formula, space group, case, theory, remark, calculated ε(lowest unoccupied) − ε(highest occupied) [eV]
kesterite Cu2ZnSnSe4, I-4, "Zr substituting for Cu (site 2 of 2), 1 in 10", r2SCAN+D3(BJ), -, 0.000
triclinic W2CuLaO8, "P-1, No. 2", "P at the O position (P_{O}) (site 7 of 8), 1 out of 16", WC, -, 0.293
AlTi4N3 MAX phase, -, "As at the Al position (As_{Al}), 12.5% As doping", DFT-r2SCAN, -, 0.000
trigonal Pt2HfS3Se3, "P3m1, No. 156", "P at the S position (P_{S}) (site 1 of 3), 1 out of 12", DD-r2SCANH, "doubtful: the step to a band edge, which was taken from another method's bands, may not hold here", 0.000